With r2SCAN+rVV10, we obtain for Mg-doped monoclinic Hf<sub>0.75</sub>Zr<sub>0.25</sub>O<sub>2</sub> (P21/c) with Mg on 6.25% of cation sites and charge-compensating vacancies on 3.12% of O sites (stress-free, one quasi-random Hf23Zr7Mg2O62 cell) an effective coordination number around Mg of 5.7, an average bond distance of Mg to its bonded neighbors of 2.105 angstrom, an effective coordination number around Hf of 6.6, an average bond distance of Hf to its bonded neighbors of 2.120 angstrom, an effective coordination number around Zr of 6.5 and an average bond distance of Zr to its bonded neighbors of 2.131 angstrom.